Compound; System; Functional; Remark; Result
bare monoclinic-phase HfO₂(1̄11); reaction GaMe3 → GaMe2* + Me* (dissociative adsorption), 1.31 nm² cell; r²SCAN+rVV10; the saddle may be that of another motion; calculated thin-slab band gap including surface states at the transition state 3.49 eV
dimerized Ge(100)-(2×1) with one terminal Ge-Cl bond per dimer atom; "etch step (*Ge)GeCl3 + HF(g) → *GeH + GeCl3F(g) (HF breaking the last Ge-Ge back bond; once the site has reacted with 2 Cl2), 1.28 nm² cell"; HSE06-D3(BJ)//r²SCAN+rVV10; "includes the strain of a crowded layer; its k-points omit Γ, so the gap may be too wide; may include the relief of strain in an etched pit"; "calculated band gap E_g of the thin slab after reaction (surface states included, any gas-phase product removed) 1.82 eV; E_HOMO − E_vac of the slab (after the step, any gaseous product desorbed) -6.73 eV; E_LUMO − E_vac of the slab (after the step, any gaseous product desorbed) -4.91 eV"
α-cristobalite SiO₂(101) with a single-silanol surface concentration of 4.9 × 10¹⁴ cm⁻²; "reaction Mg-O-H* + SiCl4 → Mg-O-SiCl3* + HCl (next cycle's ligand exchange; following O-H* + MgCp2 → O-Mg(C5H5)* + CpH and then O-Mg(C5H5)* + H2O → O-Mg(OH)* + CpH; the grafted Mg is bonded to two O and one OH of the surface), 1.63 nm² cell"; HSE06-D3(BJ)//r²SCAN+rVV10; the starting surface has a lower form; "calculated E_gap (thin slab, incl. surface states, before reaction) 6.67 eV; ε_HOMO of the starting slab relative to the vacuum level -8.13 eV; lowest unoccupied orbital energy of the unreacted slab on the vacuum scale -1.46 eV; calculated thin-slab E_g including surface states after reaction and desorption of any gaseous byproduct 6.88 eV; energy of the slab's highest occupied state with respect to vacuum after reaction and desorption of any gaseous byproduct -8.46 eV; vacuum-referenced LUMO level of the slab after the step and desorption of any gaseous product -1.58 eV"
(0001) face of beta-Si₃N₄ bearing 6.0 fluorine atoms and 6.0 NH groups per square nanometer; "etch step (*N)SiF3 + CH3F(g) → *N(CH3) + SiF4(g) (CH3F breaking the last Si-N back bond; once the site has reacted with 2 HF), 1.50 nm² cell"; HSE06-D3(BJ)//r²SCAN+rVV10; one edge is a state of the slab's back; "calculated electronic gap of the starting thin slab model, counting surface states 4.98 eV; position of the slab's highest filled level prior to reaction, with the vacuum level set to zero -7.05 eV; slab conduction band minimum (CBM) including surface states, relative to vacuum, before reaction -2.06 eV; calculated band gap of the thin slab at the transition state, including surface states 1.91 eV; calculated band gap E_g of the thin slab after reaction (surface states included, any gas-phase product removed) 4.99 eV; E_HOMO − E_vac of the slab (after the step, any gaseous product desorbed) -6.63 eV"
dimerized silicon (100)-(2×1) with one Si–H bond per dimer atom; reaction Si-H* + InCl3 → Si-InCl2* + HCl (ligand exchange on a hydrogen-ended surface), 1.18 nm² cell; HSE06-D3(BJ)//r²SCAN+rVV10; its k-points omit Γ, so the gap may be too wide; "calculated E_gap (thin slab, incl. surface states, before reaction) 2.12 eV; ε_HOMO of the starting slab relative to the vacuum level -5.49 eV; lowest unoccupied orbital energy of the unreacted slab on the vacuum scale -3.37 eV"
bare Si0.5Ge0.5(100), with buckled dimers (p(2×2)); etch step SF4(g) → F (on 1 Si) + SF3 (on 1 Ge) (SF4 breaking its S-F bond), 1.22 nm² cell; r²SCAN+rVV10; "its k-points omit Γ, so the gap may be too wide; one random arrangement of the alloy"; "calculated electronic gap of the starting thin slab model, counting surface states 0.57 eV; calculated HOMO–LUMO gap of the thin slab with the reaction products adsorbed, including surface states 0.69 eV"
bare GaAs(110) slab; "etch step (*As)2(*AsF)GaF → the surface without it + GaF(g) (GaF leaving; once the site has reacted with 1 F2), 1.35 nm² cell"; r²SCAN+rVV10; its k-points omit Γ, so the gap may be too wide; "calculated electronic gap of the starting thin slab model, counting surface states 1.71 eV; calculated band gap E_g of the thin slab after reaction (surface states included, any gas-phase product removed) 1.37 eV"
hydroxylated monoclinic ZrO2(-111), with 4.5 bridging OH per nm²; "reaction O-H* + (O)2Zr(NEtMe)2* → (O)3Zr(NEtMe)* + HNEtMe (later ligand exchange; following O-H* + Zr(NEtMe)4 → O-Zr(NEtMe)3* + HNEtMe and then O-H* + O-Zr(NEtMe)3* → (O)2Zr(NEtMe)2* + HNEtMe; the grafted Zr is bonded to four O of the surface), 1.33 nm² cell"; HSE06-D3(BJ)//r²SCAN+rVV10; the initial surface has a lower form; "calculated E_gap (thin slab, incl. surface states, before reaction) 4.33 eV; ε_HOMO of the starting slab relative to the vacuum level -5.94 eV; lowest unoccupied orbital energy of the unreacted slab on the vacuum scale -1.61 eV"